optB88-vdW predicts that the (100) surface of Zr2IrPtSi2 (space group Pmn21) (7.8 Å film) (remark: doubtful: it includes the strain energy of another functional's geometry) has a surface energy of 2.45 J/m².

r2SCAN+rVV10 gives a neutral vacant Hf site (15-fold site) in orthorhombic Hf3Co intermetallic (space group Cmcm) (24-atom cell) a density of states within about 0.4 eV of the Fermi level of 1.030 states/eV per atom.

r2SCAN meta-GGA predicts that a (100)-oriented surface of orthorhombic La2Cu2O5 (lanthanum copper oxide) (space group Pbam) (10.8 Å film) has a mean distance to the nearest neighbour of 2.030 Å, a distance between the film's outermost nuclei of 10.58 Å and a shortest distance between two atoms of 1.858 Å.

DFT (PBEsol) predicts that a film, in (10-11) orientation, of MgB2 (magnesium diboride) (about 11 Å thick, with Sc for the outermost Mg) has a mean distance to the nearest neighbour of 1.950 Å, a height between the outermost atoms of 8.757 Å and a distance from a replaced site to the nearest atom of the rest of the film of 2.439 Å.

r2SCAN meta-GGA gives a (100)-oriented surface of monoclinic Co4Ni8Cu intermetallic (space group C2/m) (7.7 Å film) a density of states within about 0.2 eV of the Fermi level of 0.997 states/eV per atom, a spin polarisation near the Fermi level of -67.41 % and a largest spin moment on one atom of 2.135 μB.

MACE-MPA-0 (machine-learned potential) predicts that orthorhombic MnCo2Pt5 intermetallic (space group Fmm2) has a bulk modulus of 212 GPa.

DFT (PBEsol) predicts that a neutral vacant C site (site 1 of 2) in trigonal Ti5NbC2N4 (space group P3m1) (48-atom cell) has a density of states within about 0.4 eV of the Fermi level of 0.360 states/eV per atom.

OFR2 predicts that hexagonal BaSi2 (barium disilicide) (space group P6/mmm) has a density of states within about 0.4 eV of the Fermi level of 0.524 states/eV per atom.

r2SCAN meta-GGA gives substitutional Pb on the Ge site in tetragonal SrCo2GeP (space group I4mm) (1 in 5) a density of states within about 0.4 eV of the Fermi level of 0.541 states/eV per atom.

HSEsol gives the (100) surface of InAl5As6 (space group C2) (12.2 Å film) a calculated smallest direct gap of 1.693 eV.

r2SCAN+SOC gives Ti5Ge3O (space group P63/mcm) a density of states within about 0.4 eV of the Fermi level of 0.531 states/eV per atom.

DFT (PBEsol) predicts that a (001)-oriented surface of cubic Cr2Al3 intermetallic (space group P4132) (6.5 Å film) (remark: doubtful) has a surface energy of 2.00 J/m².

r2SCAN+SOC gives hexagonal Mo4GaGeC2(11-20) (space group P-6m2) (4.6 Å film) a work function of 4.13 eV.

DFT-LDA predicts that C substituting for N (site 2 of 2) in Zr4InN3 (space group P63/mmc) (1 in 18) has a density of states within about 0.4 eV of the Fermi level of 0.279 states/eV per atom.

DFT (PBEsol) predicts that substitutional In on the Hf site (4-fold site) in tetragonal Hf3Ge2 (hafnium germanide) (space group P4/mbm) (1 in 18) has a substitution energy of 1.49 eV.

HSE06 hybrid DFT predicts that Al substituting for Pb (site 1 of 4) in Pb7S5Se2 (space group P-1) (1 in 14) has a calculated widest gap near the Fermi level of 1.081 eV and a calculated gap between filled and empty levels of 0.000 eV.